First-principles data

* hexagonal NaFeN (P63mc), biaxial ε∥ = +0.5%, (10-10) plane: PET-OMat-S+D3(BJ) (machine-learned potential) ΔE vs. the undeformed cell 0.375 meV atom⁻¹, mean in-plane normal stress in the tension-positive convention 0.781 GPa
* Pb5Ge11 (P3m1), +2% biaxial strain in the (0001) plane: PET-OMat-S (machine-learned potential) ΔE vs. the undeformed cell 6.544 meV atom⁻¹, mean in-plane normal stress in the tension-positive convention 1.717 GPa
* trigonal B2AlP2As (P3m1), uniaxially strained by +2.4% along [0001]: GGA-PBE ΔE vs. the undeformed cell 7.070 meV atom⁻¹, tension-positive uniaxial stress 6.245 GPa
* cubic LaAlO3 (Pm-3m), +2% biaxial strain in (111), no Poisson relaxation: RPBE+D3 ΔE vs. the undeformed cell 11.68 meV atom⁻¹, mean in-plane normal stress in the tension-positive convention 8.467 GPa
* cubic Cs2AgYCl6 (Fm-3m), biaxial ε∥ = +1%, (001) plane: LDA ΔE vs. the undeformed cell 1.087 meV atom⁻¹, mean in-plane normal stress in the tension-positive convention 0.595 GPa
* α-LiIO3, uniaxially strained by +3% along [0001]: GGA-PBEsol ΔE vs. the undeformed cell 1.594 meV atom⁻¹, tension-positive uniaxial stress 1.655 GPa
* Si2GeSn (R3m), +1% uniaxial strain along [0001]: GFN1-xTB (tight binding) ΔE vs. the undeformed cell 0.879 meV atom⁻¹, tension-positive uniaxial stress 1.130 GPa
* tetragonal In2GaAs3 (I-4m2), biaxial ε∥ = +1.5%, (001) plane: PET-OMAD-S (machine-learned potential) ΔE vs. the undeformed cell 2.534 meV atom⁻¹, mean in-plane normal stress in the tension-positive convention 0.995 GPa
* monoclinic ordered Ta0.5Nb0.5P (Pc), biaxial ε∥ = -1.5%, (001) plane: LDA ΔE vs. the undeformed cell 9.445 meV atom⁻¹, mean in-plane normal stress in the tension-positive convention -6.406 GPa
* monoclinic Ga5AlP3As3 (Pm), biaxial ε∥ = +1.2%, (010) plane: GFN1-xTB (tight binding) ΔE vs. the undeformed cell 2.570 meV atom⁻¹, mean in-plane normal stress in the tension-positive convention 1.500 GPa
* 14H-SiC, biaxial ε∥ = -3.6%, (0001) plane: GFN1-xTB (tight binding) ΔE vs. the undeformed cell 47.88 meV atom⁻¹, mean in-plane normal stress in the tension-positive convention -19.84 GPa
* RuFe6 (C2/m), -1.5% uniaxial strain along [010]: PET-OMat-S (machine-learned potential) ΔE vs. the undeformed cell 1.684 meV atom⁻¹, tension-positive uniaxial stress -2.941 GPa